Q: What does rVV10 give for C30H18 (C2/c, monoclinic) (external pressure of 2 GPa)?
A: The m_e* is 0.96 m_e.

Q: What does r²SCAN give for La2Hf2O5Se2 (I4/mmm, tetragonal) (+1.5% biaxial strain in (001), no Poisson relaxation)?
A: The m_e* is 0.65 m_e.

Task: estimate the TM result for In2SnS5 (P1, triclinic).
Answer: m_e* 0.30 m_e

Q: What does GGA-PBEsol give for Ca4H6BrCl (C2/m, monoclinic) (uniaxial strain ε = +1.5% along [010]) (remark: doubtful)?
A: The m_e* is 0.56 m_e.

Task: estimate the HSE06 result for HgPbZnCdS4 (Cm, monoclinic).
Answer: m_e* 0.38 m_e

Q: What does rev-vdW-DF2 give for SnPtS3Se (Pm, monoclinic)?
A: The m_e* is 0.58 m_e.

Task: estimate the r²SCAN result for Ga2BNP2 (Cm, monoclinic).
Answer: m_e* 0.34 m_e

Q: What does r2SCAN+D4 give for PF3 (Ama2)?
A: The m_e* is 1.87 m_e.